Calculated properties

Ti2FePtSb2 (I-42d, tetragonal) (at a temperature of 600 K) was studied in r²SCAN, where its cubic-to-harmonic force ratio in percent at classical thermal displacements equals 19, its 100 × τ_4ph⁻¹/τ_total⁻¹ for heat-carrying modes equals 6 and its coherences' conductivity κC as a percentage of total lattice thermal conductivity equals 4.

ordered Hf0.5Zr0.5O2 (P-1, triclinic) (at a temperature of 600 K) was studied in r²SCAN, where its cubic-to-harmonic force ratio in percent at classical thermal displacements equals 17, its 100 × τ_4ph⁻¹/τ_total⁻¹ for heat-carrying modes equals 6 and its coherences' conductivity κC as a percentage of total lattice thermal conductivity equals 13.